DFT-r2SCAN run on AsMnO4 (P2_1/c, No. 14) finished: mass per unit volume = 4.47 g/cm³, E_hull (compound itself excluded from the hull) = -3 meV/atom, cohesive energy = 4.56 eV per atom